Calculated properties

gaseous c-C4F8⁺, doublet, cation of: octafluorocyclobutane / ωB97X-D3(BJ) / lowest Hirshfeld spin population on one C atom: 0.04 / highest Hirshfeld spin population on one C atom: 0.26